* 4H-SiC, interstitial H complexed with vanadium incorporated on the Si sublattice, at the k site of Si, total magnetic moment 0 μ_B for q = +2 and 1 μ_B for q = +1: HSE06 (remark: such values missed their lab check) full width at half maximum of the emission band at 0 K for electron capture at charge +2 0.35 eV
* rhombohedral LaAlO3 (space group R-3c), Fe(Al), M_tot = 5 μ_B at q = 0, M_tot = 4 μ_B at q = -1: r²SCAN (remark: such values missed their lab check) spectral width of the emission at T = 0 K (h⁺ capture, initial q = -1) 0.50 eV
* ordered Hf0.5Zr0.5O2 (space group Pc), C(O), O site, CN = 2 Hf + 2 Zr, ⟨d⟩ = 2.19 Å, M = 0 μB (q = +4) and 1 μB (q = +3), metastable geometry for q = +4: HSE06 (remark: it has rearranged away from the named sites; such values missed their lab check) full width at half maximum of the emission band at 0 K for electron capture at charge +4 0.55 eV
* diamond cubic Si, Te(Si)–Bi(Si) pair, M_tot = 0 μ_B at q = +3, M_tot = 1 μ_B at q = +2: DD-r²SCAN (remark: one charge is never the lowest (negative U); the pair isn't bound at some charges; such values missed their lab check) full width at half maximum of the emission band at 0 K for electron capture at charge +3 0.06 eV
* c-BN, Mn(B), M_tot = 2 μ_B at q = +2, M_tot = 1 μ_B at q = +1: r²SCAN (remark: such values missed their lab check) full width at half maximum of the emission band at 0 K for electron capture at charge +2 0.50 eV
* cubic InP (space group F-43m), Sb(In), M_tot = 1 μ_B at q = +1, M_tot = 0 μ_B at q = 0: r²SCAN (remark: such values missed their lab check) spectral width of the emission at T = 0 K (h⁺ capture, initial q = 0) 0.15 eV
* monoclinic HfO2, Sn(Hf)–C(O) pair, 3-coordinate O site, mean O–Hf bond length 2.08 Å, spin-only moments 0 μB (charge +2) and 1 μB (charge +1), charge +2 in a higher-lying local minimum: HSE06 (remark: a lower electronic state was found; one charge is never the lowest (negative U); such values missed their lab check) full width at half maximum of the emission band at 0 K for electron capture at charge +2 0.56 eV
* sinoite (Si2N2O), F(O), spin magnetic moments of 1 and 0 μB in charge states 0 and -1, respectively, metastable in charge state -1: DD-r²SCAN (remark: one charge is never the lowest (negative U); such values missed their lab check) full width at half maximum of the emission band at 0 K for electron capture at charge 0 0.66 eV, spectral width of the emission at T = 0 K (h⁺ capture, initial q = -1) 0.66 eV
* quartz (SiO2) (space group P3221), Sn(Si)–Al(Si) pair, M_tot = 0 μ_B at q = -1, M_tot = 1 μ_B at q = -2: DD-r²SCAN (remark: the same atoms are lower as another defect; the pair isn't bound at some charges; such values missed their lab check) spectral width of the emission at T = 0 K (h⁺ capture, initial q = -2) 0.67 eV
* C (space group Fd-3m), Na(C), spin magnetic moments of 2 and 3 μB in charge states +1 and 0, respectively, metastable in charge state +1: r²SCAN (remark: may be a broken-symmetry spin state; such values missed their lab check) full width at half maximum of the emission band at 0 K for electron capture at charge +1 0.16 eV, spectral width of the emission at T = 0 K (h⁺ capture, initial q = 0) 0.16 eV
* wurtzite GaN, V(Ga)–Be(Ga) pair, M_tot = 2 μ_B at q = -2, M_tot = 1 μ_B at q = -3: HISS (remark: the pair isn't bound at some charges; such values missed their lab check) full width at half maximum of the emission band at 0 K for electron capture at charge -2 0.45 eV, spectral width of the emission at T = 0 K (h⁺ capture, initial q = -3) 0.43 eV
* rutile (TiO2), Os(Ti), M_tot = 2 μ_B at q = +2, M_tot = 3 μ_B at q = +1: HSE06 (remark: depends on the cell's size; such values missed their lab check) full width at half maximum of the emission band at 0 K for electron capture at charge +2 0.54 eV